First-principles data

Task: estimate the LAK result for In2AsAlN4 (space group I-4, No. 82).
Answer: electron effective mass m* 0.62 m₀

Task: estimate the PBE result for YZnGaO4 (space group R3m).
Answer: electron effective mass m* 0.34 m₀